| compound | symmetry | system | method | remark | electron effective mass [m_0] |
|---|---|---|---|---|---|
| As4GeS8 | F-43m | pressurized to 4.5 GPa | LAK | - | 0.31 |
| Ga2SeS | Cm | - | DFT-LDA | - | 0.29 |
| CH4N2Se | P21212 | pressurized to 1 GPa | DFT-LDA | - | 1.20 |
| CO2 | Pa-3 | at 1 GPa | r2SCAN+D3(BJ) | - | 0.71 |
| W4SeTe7 | P3m1 | - | r2SCAN+rVV10 | - | 0.48 |
| Mg2ScTaO6 | R3 | - | r2SCAN meta-GGA | - | 1.77 |
| Al4ZrGeO10 | Amm2 | - | r2SCAN meta-GGA | - | 0.56 |
| Si2C3 | C2/m | under uniaxial strain of +1% in the [100] direction | GFN1-xTB (tight binding) | - | 0.82 |
| Ca2PtO4 | Cmmm | pressurized to 3 GPa | DFT (PBEsol) | - | 1.16 |
| Li2MnSiSe4 | I-42m | +1.5% (001) biaxial strain | MS2 | - | 1.76 |
| CsNa2SbSe4 | I-42m | under uniaxial strain of +0.8% in the [100] direction | HSE06 hybrid DFT | - | 0.79 |
| Tl2CaMn2Te4 | C2/m | - | r2SCAN meta-GGA | - | 0.74 |
| SrH2F4 | Fddd | - | r2SCAN meta-GGA | - | 0.56 |
| β-oxygen | - | +2% (0001) biaxial strain | rVV10 | - | 3.11 |
| ScPb2TaO6 | P4/mmm | pressurized to 16 GPa | r2SCAN meta-GGA | doubtful | 0.45 |
| CuHgAlTe3 | Cm | - | r2SCAN+SOC | - | 0.07 |